Simulation summary

crystal	symmetry	theory	remark	heat of formation [eV/atom]
Fe3Ni3Cd2C2	P4mm	PET-OMat-S (machine-learned potential)	-	0.06
Hf6C5N	C2/m, No. 12	r²SCAN	-	-1.32
AlGaLu2O6	R3, No. 146	r²SCAN	doubtful: it includes the strain energy of another functional's geometry	-3.11
Co9Ca3Ba2	R3m, No. 160	GGA-PBE	-	0.22